MnFe8Co3Ni4 (P4mm) by r2SCAN meta-GGA (remark: doubtful: it includes the strain energy of another functional's geometry) -> enthalpy of formation 0.04 eV atom⁻¹
orthorhombic Zn$_4$Au$_3$InNi$_8$ (#71) by GGA-PBEsol -> enthalpy of formation -0.14 eV atom⁻¹
trigonal Al$_2$MoZr$_3$N$_2$ (#156) by PET-OMat-S (machine-learned potential) -> enthalpy of formation -0.91 eV atom⁻¹
tetragonal Cu$_2$PtCo (#119) by r2SCAN meta-GGA (remark: doubtful: the run may have ended in a false, metastable or unconverged electronic or spin state) -> enthalpy of formation -0.02 eV atom⁻¹
Cs2PdH4 (P42/mnm) by mBEEF -> enthalpy of formation -0.39 eV atom⁻¹
tetragonal Al$_4$ZnNi (#141) by DFT-LDA (remark: doubtful: it includes the strain energy of another functional's geometry) -> enthalpy of formation -0.26 eV atom⁻¹
orthorhombic Al$_3$NiCu (#63) by HSE06 hybrid DFT -> enthalpy of formation -0.31 eV atom⁻¹
monoclinic Y$_3$LaS$_6$ (#11) by r2SCAN meta-GGA -> enthalpy of formation -2.48 eV atom⁻¹
hexagonal Ti$_5$Si$_3$O (#193) by GGA-PBEsol -> enthalpy of formation -1.34 eV atom⁻¹
orthorhombic ZnMg$_3$O$_4$ (#65) by GGA-PBEsol -> enthalpy of formation -2.47 eV atom⁻¹
rhombohedral Bi$_6$In$_{12}$Ag (#148) by BEEF-vdW (remark: doubtful: it includes the strain energy of another functional's geometry) -> enthalpy of formation 0.10 eV atom⁻¹
Mn6Ge2P (P-62m) by MACE-MPA-0 (machine-learned potential) -> enthalpy of formation -0.29 eV atom⁻¹
monoclinic Ga$_3$AlIn$_2$Se$_6$ (#8) by r2SCAN+D3(BJ) -> enthalpy of formation -0.66 eV atom⁻¹
hexagonal Sn$_3$Sc (#194) by r2SCAN meta-GGA -> enthalpy of formation -0.20 eV atom⁻¹
As2S2O (C2) by r2SCAN+D3(BJ) (remark: doubtful: it relaxed to a cell whose proportions differ from the given one's by over 8%) -> enthalpy of formation -0.47 eV atom⁻¹
Cs2RhF4Cl2 (I4/mmm) by GGA-PBEsol -> enthalpy of formation -1.92 eV atom⁻¹
monoclinic Bi$_3$Sb$_5$P$_6$Se$_2$ (#8) by OFR2 (remark: doubtful: it includes the strain energy of another functional's geometry) -> enthalpy of formation 0.03 eV atom⁻¹
Zr2FeSi2 (P4/mbm) by r2SCAN+rVV10 -> enthalpy of formation -0.68 eV atom⁻¹
orthorhombic Ru$_2$Nb$_2$CN (#74) by r2SCAN+SOC -> enthalpy of formation -0.54 eV atom⁻¹
monoclinic La$_{10}$N$_2$O$_4$Se$_7$S (#8) by SevenNet-0 (machine-learned potential) -> enthalpy of formation -2.47 eV atom⁻¹
monoclinic Sn$_8$Cu$_2$AuPd$_3$ (#6) by PET-MAD-S 1.6 (machine-learned potential) -> enthalpy of formation -0.22 eV atom⁻¹
rhombohedral Pd$_2$PtTe$_3$Se$_3$ (#146) by rVV10 -> enthalpy of formation -0.30 eV atom⁻¹
orthorhombic Ga$_5$NiIr$_6$ (#71) by PET-OMat-S (machine-learned potential) -> enthalpy of formation -0.32 eV atom⁻¹
tetragonal Al$_4$PdSi (#141) by PET-MAD-S 1.6 (machine-learned potential) -> enthalpy of formation -0.33 eV atom⁻¹
cubic RhFe$_2$Ti (#216) by r2SCAN meta-GGA (remark: doubtful: it includes the strain energy of another functional's geometry) -> enthalpy of formation -0.34 eV atom⁻¹
MgScZrIr (F-43m) by vdW-DF2 (remark: doubtful: it includes the strain energy of another functional's geometry) -> enthalpy of formation -0.53 eV atom⁻¹
HfSnS4 (P21/m) by DFT-LDA (remark: doubtful: it includes the strain energy of another functional's geometry) -> enthalpy of formation -1.07 eV atom⁻¹
ScInO (R-3m) by MACE-MPA-0 (machine-learned potential) -> enthalpy of formation -2.11 eV atom⁻¹
rhombohedral SnGeTe$_2$ (#160) by rev-vdW-DF2 -> enthalpy of formation -0.16 eV atom⁻¹
hexagonal BiTiSe$_2$ (#187) by SevenNet-l3i5 (machine-learned potential) -> enthalpy of formation -0.82 eV atom⁻¹
hexagonal Fe$_2$Ge (#189) by r2SCAN meta-GGA -> enthalpy of formation 0.04 eV atom⁻¹
tetragonal GaCa$_5$ (#123) by r2SCAN meta-GGA (remark: doubtful: it includes the strain energy of another functional's geometry) -> enthalpy of formation -0.16 eV atom⁻¹